the reaction 3 AlH3(N(CH3)3)(g) + WF6(g) → W(s) + 3 AlHF2(g) + 3 N(CH3)3(g) + 3 H2(g) was studied in CCSD(T) with measured sublimation enthalpies, where its enthalpy of reaction at 298 K equals -4.86 eV.